First-principles data

Compound, Space group, Case, Theory, a-axis length [Å], c lattice constant [Å], Average of the 12 shortest interatomic distances from the doping site [Å], ΔV/V (per-atom volumes) [%]
trigonal hafnium niobium aluminum carbide Hf3NbAl2C2, "P3m1, No. 156", "point defect Zn_Al (next to 6 Al, 3 Hf and 3 Nb), 1 in 8", r²SCAN, 3.221, 14.23, 3.075, 0.043